Computed values

We ran DD-RSH-CAM on the point defect Br_Se in cristobalite-like germanium diselenide [I-42d] (remark: a further charge may be stable; this method missed its lab check) and found that its highest stable charge is 1 e and its lowest stable charge is -1 e. We ran HSE06 on C on Mo's site in 3R-MoS2 [R3m] and found that its highest stable charge is 0.00 e and its lowest stable charge is -2 e. We ran r2SCAN with HSE06 band edges on Ir on Hf's site in HfO2 [Pca21] (remark: the carriers may be the host's own; a charge may not be stable) and found that its highest stable charge is 3 e. When Cu on Sn's site in rutile SnO2 [P42/mnm] is calculated with r2SCAN with HSE06 band edges (remark: this method missed its lab check), the highest stable charge is 1 e and the lowest stable charge is -1 e. When the point defect Er_Si in 4H-silicon carbide (on the 2a site with 4 C neighbours at a mean 1.88 Å) is calculated with r2SCAN with HSE06 band edges (remark: this method missed its lab check), the highest stable charge is 1 e and the lowest stable charge is -1 e. When the point defect Cr_Cu in Cu2O (copper(I) oxide) [Pn-3m] is calculated with HSE06 (remark: this method missed its lab check), the highest stable charge is 1 e and the lowest stable charge is 0.00 e. When the point defect Mg_As in As2Se3 (arsenic selenide) [C2/m] (on the 4i site with 6 Se neighbours at a mean 2.68 Å) is calculated with HSE06 (remark: a charge may not be stable; a further charge may be stable; this method missed its lab check), the highest stable charge is 1 e and the lowest stable charge is -1 e. We ran DD-RSH-CAM on Er on Zn's site in wurtzite ZnO [P63mc] (remark: a further charge may be stable; this method missed its lab check) and found that its highest stable charge is 1 e and its lowest stable charge is 0.00 e. When the point defect La_Ge in alpha-germanium selenide [Pnma] is calculated with r2SCAN+rVV10 with HSE06 band edges (remark: a further charge may be stable; this method missed its lab check), the highest stable charge is 1 e and the lowest stable charge is 0.00 e. We ran HSE06 on the point defect Ge_Se in γ-indium monoselenide (on the 3a site with 3 In neighbours at a mean 2.65 Å) (remark: a further charge may be stable) and found that its highest stable charge is 0.00 e. When Cr on Al's site in zinc-blende AlAs [F-43m] is calculated with HSE06 (remark: this method missed its lab check), the highest stable charge is 1 e and the lowest stable charge is -1 e. When the point defect S_N in hexagonal gallium nitride is calculated with HSE06 (remark: a further charge may be stable; this method missed its lab check), the highest stable charge is 1 e and the lowest stable charge is 0.00 e. We ran HSE06 on the point defect Ti_Al in cubic aluminum antimonide (remark: a charge may not be stable; this method missed its lab check) and found that its highest stable charge is 1 e. When interstitial Li in α-GeTe [R3m] is calculated with DD-RSH-CAM (remark: a lower state may be missing; this method missed its lab check), the highest stable charge is 1 e and the lowest stable charge is 0.00 e. When Mo on Cd's site in wurtzite CdSe [P63mc] is calculated with r2SCAN+rVV10 with HSE06 band edges (remark: a further charge may be stable), the highest stable charge is 2 e and the lowest stable charge is 0.00 e. We ran HSE06 on the point defect N_O in baddeleyite (zirconium dioxide) (on the 4e site with 3 Zr + 1 O neighbours at a mean 2.21 Å) (remark: a further charge may be stable; the carriers may be the host's own; a charge may not be stable; not checked against measurements) and found that its highest stable charge is 5 e.